* gas-phase reaction between BBr3 and GeH3 yielding BBr2 and GeH3Br by abstraction: ωB97X-D3(BJ) activation entropy at 298 K and 1 bar relative to the separated reactants on the doublet surface -146.0 J/(mol K), ZPE correction to the doublet barrier height measured from the isolated reactants 7.0 kJ mol⁻¹
* OH-terminated α-cristobalite SiO2(101) with 4.9 OH nm⁻² as single silanols, reaction O-SiHCl(OH)* + H2O → O-SiH(OH)2* + HCl (co-reactant's ligand exchange; following O-H* + SiHCl3 → O-SiHCl2* + HCl and then O-SiHCl2* + H2O → O-SiHCl(OH)* + HCl; the grafted Si is bonded to one O of the surface), simulation cell of area 1.63 nm²: HSE06-D3(BJ)//r²SCAN+rVV10 with a ωB97M-V cluster correction (remark: not checked against measurements) ΔE_ads of the pre-reaction complex (negative when bound) -0.75 eV, overall reaction energy ΔE (isolated reactants → isolated products) -0.03 eV, reaction energy ΔE from non-interacting reactants to adsorbed products, desorption not included -0.43 eV, energy of desorption of the volatile reaction product 0.40 eV
* forward step from cyclo[CCH2CHCHCHCH2CH2CH]* to cyclo[CCHCH2CH2CHCHCHCH]* + H* on the Al/Cu-terminated (101) surface of θ-CuAl2: rev-vdW-DF2 d(C–H) at the transition state for the bond being cleaved 1.72 angstrom, transition-state imaginary-mode wavenumber with immobile slab atoms, sign dropped 891 cm-1, q_Bader(ads) at the TS -1.68 e, ΔE_ZPE‡ for the forward reaction -0.20 eV
* antipolar orthorhombic (Pbca) ZrO2 with Sn on 6.25% of the cation sites, clamped to the polar phase's (001) plane at 0% biaxial strain, in its own lowest orientation, one quasi-random Zr30Sn2O64 cell: r²SCAN+rVV10 (remark: not checked against measurements) pseudocubic short-axis length 5.030 angstrom, middle pseudocubic lattice parameter 5.057 angstrom, longest cell edge in the pseudocubic setting 5.275 angstrom
* monoclinic ZrO2 [P21/c], Si on Zr's site next to a vacancy of O, charge 0, on the O site with 3 Zr at 2.05 to 2.16 Å: DFT (r2SCAN) (remark: such values missed their lab check) initial-state O 1s core-level binding-energy shift relative to the perfect crystal (single atom 2.1 Å from the defect center, lower value of the 2 inequivalent sites at that distance) 0.30 eV, O 1s BE shift vs. defect-free bulk in the initial-state approximation (single atom 2.1 Å from the defect centre, higher-valued of 2 environments at this distance) 0.43 eV, initial-state O 1s core-level binding energy shift relative to the pristine crystal for an atom 2.7 Å from the defect center 0.26 eV, initial-state O 1s core-level binding energy shift relative to the pristine crystal for an atom 2.8 Å from the defect center -0.44 eV, initial-state O 1s core-level binding energy shift relative to the pristine crystal for an atom 2.9 Å from the defect center -0.62 eV, initial-state O 1s core-level binding-energy shift relative to the perfect crystal (single atom 3.0 Å from the defect center, lower value of the 2 inequivalent sites at that distance) 0.08 eV
* GaP, nearest-neighbor v_P–H_i pair, charge -1, spin 1/2, about Cs symmetry, nucleus: Ga with 1 H at 1.59 Å and 3 P at 2.35 to 2.38 Å, 3.75 Å from the atom with the most spin: DD-PBE0 on HSE06 geometries Voronoi spin population of the atom 0.034 electrons
* the first intermediate in the aqueous cleavage of the B-N bond of B(NH2)2-NHB(NH2)2 (a cluster model of boron nitride) by HF2⁻, 3 further explicit waters, etchant at 1 mol/L, associative path; at this point: adduct: B3LYP-D4/C-PCM B–N distance to the leaving group 1.498 angstrom, B–F bond distance (new bond) 1.468 angstrom, angle of the new bond relative to the bond to the leaving group 111 degrees
* gas-phase oxidative addition NbHCp2 + CH3OH → NbH2(CH3O)Cp2: ωB97X-D3(BJ) (remark: the path may end in a higher isomer of the product) Hirshfeld charge on Nb in the product 0.56 e
* unsupported w-GaN(0001) film (P6_3mc, 6 cation layers), 4 each of Cl⁻ and H⁺ adsorbed on the positive and negative surfaces, respectively, per 2×2 cell of 35 Å²: r²SCAN+rVV10 (remark: not checked against measurements; the relaxation didn't fully converge; unsure, as the film's gap is nearly or fully closed in r2SCAN+rVV10; includes the effect of the field from its faces' net charge) slab energy in excess of the bulk crystal and free HCl at 0 K, divided by the total area of both surfaces 0.206 J m⁻², E − E(bulk P63mc wurtzite + free HCl) at 0 K 37.7 meV per cation, HCl uptake energy of the bare film, normalised to the number of charge pairs placed on its faces (negative if favourable) -3.618 eV
* H transfer to the surface (CH2C* → CHC* + H*) on the Al-terminated Al3Ti(110) slab with a preadsorbed C layer of 10.7 atoms nm⁻², A = 1.4 nm²: rev-vdW-DF2 (remark: the layer has a lower arrangement that the search missed; the surface itself rearranges; counts from the reactant's rearranged layer; may include a further rebuilding of the surface) d(C–H) at the transition state for the bond being cleaved 1.50 angstrom, transition-state imaginary-mode wavenumber with immobile slab atoms, sign dropped 513 cm-1, ΔE_ZPE‡ for the forward reaction -0.14 eV
* wurtzite BeO, point defect As_i, q = +3: hybrid DFT (HSE06) smallest eigenvalue of the on-site force-constant matrix of As 29.4 eV/Å², on-site IFC of As (intermediate axis) 30.3 eV/Å², on-site spring constant k_max of arsenic in the direction of greatest stiffness 39.9 eV/Å²
* amorphous silicon nitride with excess silicon and 13 at.% incorporated H (SiN:H, simulated as Si52N56H16), one N2 molecule, at one cell's bottleneck, in a ring of 8 Si and 6 N atoms, centred 1.22 Å from the nearest atom of the undisturbed glass, closest contact N to H 2.03 Å: PBE0-D3(BJ) on r²SCAN+rVV10 geometries (remark: not checked against measurements; the glass is a bond-switching model; for the intact gas, which may also react with the glass) permeation barrier (highest point on the lowest-barrier path through the glass, relative to the free gas) 3.03 eV, energy barrier for diffusion along the easiest path through the glass (highest point minus lowest-energy site) 3.07 eV